Crystal, Space group, System, Method, Remark, Conduction band minimum below the vacuum level [eV]
(110) TiSn2O4 surface, P42/mbc, "outermost layer Sn, subsurface O, from the bulk band edges", r2SCAN meta-GGA, -, 3.50
La10S19, P42/n, "(101) surface, ending in half a plane of S over LaS, from the bulk band edges", r2SCAN meta-GGA, -, 3.95
(001) Ho2ZnS4 surface, Pnma, "outermost layer Zn, subsurface a half layer of S, S and 4 Ho, from the bulk band edges", r2SCAN meta-GGA, 4f levels left out, 3.61
(010) SnSiS3 surface, P21/c, "outermost layer Sn, subsurface S and S, from the bulk band edges", HSE06 hybrid DFT, -, 2.79